First-principles data

Cs$_{2}$Al$_{2}$As$_{2}$S (space group C2/m, no. 12), under 8 GPa pressure
functional: GGA-PBEsol
remark: without LO-TO splitting
ω$_{max}$(Γ): 500 1/cm